First-principles data

We ran r2SCAN ΔSCF on r2SCAN+rVV10 geometries on a surface Ir atom (bonded to O and 9 Ir, and to S of the adsorbate; 1.1 Å below the adsorbate-free surface's top heavy atom; one of 3 alike) beside reacted COS (split into CO (on Ir) and S (on Ir)) on Ir(111) with one fcc-bound O atom per four top-layer Ir atoms (2×2 periodicity) (adsorbed at a surface density of 0.98 × 10¹⁴ per cm²) (remark: its lab check passed, but had no case like this; other products may be lower) and found that its EB(Ir 4f7/2) (EF = 0, calibrated to one experimental line) is 60.99 eV, its ΔEB(Ir 4f7/2) relative to the substrate line is 0.18 eV, its initial-state contribution to the substrate-referenced iridium 4f7/2 binding-energy shift is 0.06 eV and its relaxation contribution to the Ir 4f7/2 chemical shift with respect to the substrate peak is 0.12 eV.